Simulation summary

Formula  Symmetry  System  Functional  Remark  Result  expt.
trigonal ZnPbSeTe  P3m1, no. 156  -  WC  -  volume 33.6 Å3/atom  -
HfTiO4  Pmn21  -1.5% uniaxial strain along [010]  DFT (PBEsol)  -  computed E_g^dir 3.513 eV  -
zinc-blende GaN  F-43m  -  DFT (PBE)  -  compression modulus 172 GPa  GaN (wurtzite, P63mc): bulk modulus = 210 GPa (Brillouin scattering)
trigonal Mo7WN8  P3m1, no. 156  -  PET-OMat-S (machine-learned potential)  -  volume 10.1 Å3/atom  -
orthorhombic Ni4Co2FeMn  Pmm2, no. 25  (010) biaxial strain, ε = +0.5%  DFT (PBE)  -  total magnetic moment per atom 1.45 μB per atom  -
rhombohedral PbSiAs2  R3m, no. 160  -  PBE0  -  computed bandgap energy 1.00 eV  -
trigonal WTiN  P3m1, no. 156  uniaxial [0001] strain of -1.5%  PET-OMAD-S (machine-learned potential)  -  volume 11.8 Å3/atom  -
trigonal VW3S7Se  P3m1, no. 156  -  DFT (r2SCAN)  -  DOS within ~0.4 eV of E_F 0.110 states/eV per atom; spin polarization near the Fermi level -45.14 %; largest local magnetic moment (spin contribution) 0.997 Bohr magnetons  -
Ag6SiCrO8  R3  on the lattice of Ag6SiMoO8  mBJ  doubtful  computed E_g^dir 1.067 eV  -
ScIr6AsP3  P-6  -  MACE-MPA-0 (machine-learned potential)  -  elastic stiffness coefficient c11 297.2 GPa; elastic stiffness coefficient c12 180.6 GPa; elastic stiffness coefficient c13 206.2 GPa; elastic stiffness coefficient c33 310.6 GPa; elastic stiffness coefficient c44 -36.67 GPa  -
BiVC2  R3m  -  PET-OMat-S+D3(BJ) (machine-learned potential)  -  volume 16.2 Å3/atom  -
tetragonal MoTiCa2O6  I4/m, no. 87  -  PET-OMat-S (machine-learned potential)  without LO-TO splitting  highest optical phonon frequency at Γ 789 1/cm  -